Y dopant on the Al sublattice at the (101̄0)-plane 180° domain wall in wurtzite AlN, IDB* zigzag wall, q = 0, 93 Å² of wall per defect / r2SCAN+rVV10 / d_min(Y) at the lowest-energy domain-wall site 2.14 Å / QTAIM (Bader) net charge of Y at its lowest-energy position at the domain wall 1.97 e / shortest bond length of Y in the energetically favored domain 2.15 Å / Y Bader charge in the more stable domain 1.96 e
Ru(EtCp)2 adsorbed on Mo(110), with half a layer of O in threefold hollows (2×1), undissociated, 0.89 molecules/nm² / vdW-DF2 (remark: not checked against measurements) / binding energy to the surface (negative if bound) -0.80 eV